* RuAl8, (100) film, about 13 Å thick ({110} on the underlying cubic axes), with Ti for the outermost Al: DFT-r2SCAN (remark: doubtful) workfunction 3.66 eV
* rhombohedral CuIn4Pt2 (space group R-3m): DFT (LDA) average DOS within approximately ±0.4 eV of the Fermi level 0.442 states/eV per atom